First-principles data

DD-RSH-CAM run on luzonite Ga3AlAs4 (P-43m), Ag on Al's site, an ordered alloy finished: nearest-neighbour Ag–As distance, charge state 0 = 2.51 Å, magnitude of the Ag displacement from its lattice site for defect charge 0 = 0.07 Å, nearest-neighbour Ag–As distance, charge state -1 = 2.53 Å, magnitude of the Ag displacement from its lattice site for defect charge -1 = 0.01 Å, nearest-neighbour Ag–As distance, charge state -2 = 2.52 Å, magnitude of the Ag displacement from its lattice site for defect charge -2 = 0.01 Å